DFT results

triclinic In6P2As3Sb [P1, No. 1], neutral Va_P (site 2 of 2), supercell of 24 atoms; HSE06; computed gap between filled and empty levels 0.000 eV
AgCd2AlSe4 [I-42m], (100) surface, 9.0 Å film; HSE06; electron affinity 4.53 eV